Calculations on a vacancy on the silicon sublattice in 3C-SiC (space group F-43m) (total spin moment of 2 μB in the 0 charge state and 3 μB in the -1 charge state, with a metastable structure in the 0 charge state) with HISS + one-dimensional multiphonon theory with HSE06 coupling (remark: may be a broken-symmetry spin state; other routes probably dominate; depends on where the coupling is taken; such values missed their lab check badly, and real capture can be far faster) yield an electron capture cross-section σ_n at 300 K via direct multiphonon emission, defect charge q = 0 before capture of 2.1e-20 cm². Calculations on an antimony-for-gallium substitution in wurtzite GaN (total spin moment of 0 μB in the +2 charge state and 1 μB in the +1 charge state) with r2SCAN + one-dimensional multiphonon theory with HSE06 coupling (remark: other routes probably dominate; such values missed their lab check badly, and real capture can be far faster) yield a direct non-radiative multiphonon capture cross-section for holes at 300 K, defect initially in charge state +1 of 5.9e-24 cm². Calculations on an interstitial hydrogen atom adjacent to a carbon-for-silicon substitution in beta-Si3N4 (total spin moment of 1 μB in the 0 charge state and 0 μB in the -1 charge state, with a metastable structure in the 0 charge state) with DD-r2SCAN + one-dimensional multiphonon theory with HSE06 coupling (remark: it has rearranged away from the named sites; one charge is never the lowest (negative U); from an extrapolated curve; other routes probably dominate; near or past the s-wave limit, so it only shows fast capture; such values missed their lab check badly, and real capture can be far faster) yield a direct non-radiative multiphonon capture cross-section for holes at 300 K, defect initially in charge state -1 of 4.6e-17 cm². Calculations on a vanadium-for-hafnium substitution in baddeleyite-type HfO2 (total spin moment of 1 μB in the 0 charge state and 2 μB in the -1 charge state) with HSE06 + one-dimensional multiphonon theory (remark: the host also self-traps holes; from an extrapolated curve; other routes probably dominate; such values missed their lab check badly, and real capture can be far faster) yield a direct non-radiative multiphonon capture cross-section for holes at 300 K, defect initially in charge state -1 of 5.9e-19 cm², a direct non-radiative multiphonon capture cross-section for holes at 150 K, defect initially in charge state -1 of 2.6e-19 cm², a direct non-radiative multiphonon capture cross-section for holes at 450 K, defect initially in charge state -1 of 2.3e-18 cm², a hole capture coefficient C_p at 300 K by direct multiphonon capture, initial charge state -1 of 3.9e-12 cm³/s and an E_a(σ_p) near 300 K, q = -1 before capture of 0.07 eV.